First-principles data

crystal  symmetry  theory  formation energy from the elements [eV/atom]
Cd3Zn3O2Te4  No. 8  DFT (PBEsol)  -0.45
Sc4InC2S  No. 187  DFT-LDA  -1.03